Calculated properties

PET-MAD-S 1.6 (machine-learned potential) run on ScAlGe in P4/nmm, neutral Al-on-Ge antisite, 24-atom cell, from the pure elements finished: defect formation energy = 0.5 eV
LDA run on ZrSi2C3 in #25, neutral C vacancy (site 4 of 4), 48-atom supercell, elemental reference states (remark: doubtful: it includes the strain energy of another functional's geometry) finished: defect formation energy = 2.8 eV
r²SCAN run on TaW4N5 in P-6m2, neutral W vacancy (site 2 of 2), 40-atom cell, from the pure elements finished: defect formation energy = -2.7 eV
r²SCAN run on K2NaInAs2 in #15, neutral In-on-K antisite defect, 24-atom supercell, elemental reference states finished: defect formation energy = 1.5 eV
GGA-PBEsol run on CuAlSeTe in #24, neutral Te vacancy, 32-atom supercell, elemental reference states finished: defect formation energy = 2.7 eV
HSE run on Ca2PtPd3Ga4 in #115, neutral Ca-on-Pd antisite defect (5-fold site), 30-atom supercell, elemental reference states (remark: doubtful: it includes the strain energy of another functional's geometry) finished: defect formation energy = 3.1 eV
rVV10 run on WMo3Se7Te in #6, neutral Se-on-Mo antisite defect (next to 4 Se and 2 Te), 24-atom supercell, elemental reference states finished: defect formation energy = 4.1 eV
PET-OMat-S (machine-learned potential) run on Nb5GaSn2 in #15, neutral Sn-on-Ga antisite defect, 32-atom supercell, elemental reference states finished: defect formation energy = 0.9 eV
rVV10 run on Rh4PdAl5 in #123, neutral Pd vacancy, 40-atom supercell, elemental reference states (remark: doubtful: it includes the strain energy of another functional's geometry) finished: defect formation energy = 1.4 eV
MACE-MPA-0 (machine-learned potential) run on Ga7AlP7As in #8, neutral P-on-Ga antisite defect (site 3 of 7), 32-atom supercell, elemental reference states finished: defect formation energy = 2.2 eV
rMS-RPBEl run on CdZn5S5Se in Cm, neutral Zn vacancy (site 4 of 5), 36-atom cell, from the pure elements (remark: doubtful: it includes the strain energy of another functional's geometry) finished: defect formation energy = 3.9 eV
r²SCAN run on YPd3Au4 in #12, neutral Y-on-Pd antisite defect (next to 8 Au and 4 Pd), 32-atom supercell, elemental reference states finished: defect formation energy = -2.5 eV
r²SCAN run on CdSnWO6 in #102, neutral O vacancy (3-fold site), 36-atom supercell, elemental reference states finished: defect formation energy = 3.5 eV
LDA run on Sc4As2SeS in #10, neutral interstitial N atom, 32-atom supercell, elemental reference states (remark: doubtful: it includes the strain energy of another functional's geometry) finished: defect formation energy = -0.1 eV
r²SCAN run on Cd7ZnSe5Te3 in P3m1, neutral Cd vacancy (site 6 of 7), 48-atom cell, from the pure elements finished: defect formation energy = 2.7 eV
GGA-PBEsol run on Ta2NbW3 in Cmmm, neutral W-on-Ta antisite (site 2 of 3), 36-atom cell, from the pure elements finished: defect formation energy = -0.1 eV
r²SCAN+SOC run on Ga4P2AsSb in #6, neutral Sb-on-As antisite defect, 32-atom supercell, elemental reference states finished: defect formation energy = 0.7 eV
HSE run on CaPtAuAl2 in #129, neutral native Al interstitial, 30-atom supercell, elemental reference states (remark: doubtful: it includes the strain energy of another functional's geometry) finished: defect formation energy = 1.0 eV
GGA-PBEsol run on GaAlB2P4 in #8, neutral P vacancy (site 3 of 4), 32-atom supercell, elemental reference states finished: defect formation energy = 3.7 eV
GGA-PBEsol run on MgAg2TiSe4 in #82, neutral Se vacancy, 32-atom supercell, elemental reference states finished: defect formation energy = 2.6 eV
HSE run on Ba4BiP in #123, neutral Bi vacancy, 24-atom supercell, elemental reference states (remark: doubtful: it includes the strain energy of another functional's geometry) finished: defect formation energy = 3.6 eV
GGA-PBEsol run on Zr2MoN3 in C2/m, neutral Mo vacancy, 36-atom cell, from the pure elements finished: defect formation energy = 1.3 eV
r²SCAN run on MnRu2As in #123, neutral As-on-Mn antisite defect, 32-atom supercell, elemental reference states finished: defect formation energy = 0.9 eV
LDA run on Sc2Zn2Sn in #127, neutral Sn vacancy, 30-atom supercell, elemental reference states (remark: doubtful: it includes the strain energy of another functional's geometry) finished: defect formation energy = 2.8 eV
GGA-PBEsol run on SnGeSi12 in R3m, neutral O interstitial, 56-atom cell, from the pure elements finished: defect formation energy = -2.8 eV
HSE run on Pt3Ni5Ge5Si3 in Cm, neutral Ge vacancy (site 2 of 4), 32-atom cell, from the pure elements (remark: doubtful: it includes the strain energy of another functional's geometry) finished: defect formation energy = 1.7 eV
GGA-PBEsol run on Pt13Ag3 in #187, neutral Ag vacancy (site 1 of 2), Pt-rich environment, 48 atoms per supercell finished: defect formation energy = 1.3 eV
PET-OMAD-S (machine-learned potential) run on Sc5Ga2Si in #69, neutral Sc-on-Ga antisite defect, 32-atom supercell, elemental reference states finished: defect formation energy = 2.7 eV
r²SCAN run on SrPd4In in #216, neutral Pd-on-Sr antisite defect, 24-atom supercell, elemental reference states finished: defect formation energy = 2.2 eV
AM05 run on ordered Ge0.3125Si0.6875 in #8, neutral Ge vacancy (site 4 of 5), Ge-rich environment, 32 atoms per supercell (remark: doubtful: it includes the strain energy of another functional's geometry) finished: defect formation energy = 2.7 eV
GGA-PBEsol run on Pb3CdSn2Te6 in #6, neutral Te vacancy (next to 2 Cd, 2 Pb and 2 Sn), 24-atom supercell, elemental reference states finished: defect formation energy = 1.9 eV
r²SCAN+D3(BJ) run on ordered Sn0.5Ge1.5C in #156, neutral native Ge interstitial, 24-atom supercell, elemental reference states (remark: doubtful: it includes the strain energy of another functional's geometry) finished: defect formation energy = 3.6 eV